Computed values

With r2SCAN, we obtain for Y4Fe4In (C2/m) a mean atoms-in-molecules (AIM) charge on Y of 1.42 e, a mean atoms-in-molecules (AIM) charge on Fe of -1.17 e and a mean atoms-in-molecules (AIM) charge on In of -1.00 e. Calculations on V4O3F9 (P1) with r²SCAN+U yield a mean atoms-in-molecules (AIM) charge on V of 2.27 e, a mean atoms-in-molecules (AIM) charge on O of -0.90 e and a mean atoms-in-molecules (AIM) charge on F of -0.71 e. Calculations on MgMn4GaC2 (P-6m2) with r2SCAN yield a mean atoms-in-molecules (AIM) charge on Mg of 1.40 e, a mean atoms-in-molecules (AIM) charge on Mn of 0.44 e, a mean atoms-in-molecules (AIM) charge on Ga of -0.33 e and a mean atoms-in-molecules (AIM) charge on C of -1.41 e. With r2SCAN, we obtain for γ′-tetrairon mononitride a mean atoms-in-molecules (AIM) charge on Fe of 0.39 e and a mean atoms-in-molecules (AIM) charge on N of -1.55 e. Calculations on Ti2CrRh (P4/mmm) with r2SCAN yield a mean atoms-in-molecules (AIM) charge on Ti of 1.22 e, a mean atoms-in-molecules (AIM) charge on Cr of -0.57 e and a mean atoms-in-molecules (AIM) charge on Rh of -1.88 e. With r2SCAN, we obtain for ZrVFe (Imma) a mean atoms-in-molecules (AIM) charge on Zr of 1.20 e, a mean atoms-in-molecules (AIM) charge on V of 0.02 e and a mean atoms-in-molecules (AIM) charge on Fe of -1.23 e. Calculations on ordered ScSe0.5S0.5 (R-3m) with r2SCAN yield a mean atoms-in-molecules (AIM) charge on Sc of 1.60 e, a mean atoms-in-molecules (AIM) charge on Se of -1.45 e and a mean atoms-in-molecules (AIM) charge on S of -1.75 e. Calculations on YAuSb2 (P4/nmm) with r2SCAN yield a mean atoms-in-molecules (AIM) charge on Y of 1.70 e, a mean atoms-in-molecules (AIM) charge on Au of -0.59 e and a mean atoms-in-molecules (AIM) charge on Sb of -0.55 e. With r2SCAN, we obtain for TiPd4Au5 (P-1) a mean atoms-in-molecules (AIM) charge on Ti of 1.63 e, a mean atoms-in-molecules (AIM) charge on Pd of -0.11 e and a mean atoms-in-molecules (AIM) charge on Au of -0.24 e. Calculations on K7O2Br3 (I4/mmm) with r²SCAN+rVV10 yield a mean atoms-in-molecules (AIM) charge on K of 0.80 e, a mean atoms-in-molecules (AIM) charge on O of -1.52 e and a mean atoms-in-molecules (AIM) charge on Br of -0.85 e. With r²SCAN+U+rVV10, we obtain for Pb2Mn3O8 (C2/m) a mean atoms-in-molecules (AIM) charge on Pb of 1.44 e, a mean atoms-in-molecules (AIM) charge on Mn of 2.00 e and a mean atoms-in-molecules (AIM) charge on O of -1.11 e. With r²SCAN+U, we obtain for Sr3Fe2GaO9 (P-3m1) a mean atoms-in-molecules (AIM) charge on Sr of 1.63 e, a mean atoms-in-molecules (AIM) charge on Fe of 1.98 e, a mean atoms-in-molecules (AIM) charge on Ga of 2.02 e and a mean atoms-in-molecules (AIM) charge on O of -1.21 e.